Computed values

r2SCAN meta-GGA run on V_Si on Pd₂Si(112̄0) (Fe₂P prototype, Pd termination), unreconstructed surface, lowest-energy termination (remark: this method missed its lab check on pure metals' adatoms; its lowest form is Pd vacancy plus Pd on Si's site; a lower path may exist; this ideal face wouldn't be stable in equilibrium; the crystal distorts easily, so it may depend on the cell) finished: saddle-point energy E_sp for jumps transverse to [001], measured from the unreconstructed defect = 1.00 eV
RPBE run on the Zr adatom on Si-terminated C49 ZrSi2(130), ideal cut, lowest-energy termination (remark: the same calculation in r2SCAN missed its lab check on pure metals' adatoms; its lowest form is Si vacancy plus Si adatom plus Zr adatom; a lower path may exist; may depend on the cell's size; uses lower magnetic states in which it wasn't relaxed; this ideal face wouldn't be stable in equilibrium) finished: saddle-point energy E_sp for jumps transverse to [001], measured from the unreconstructed defect = 2.24 eV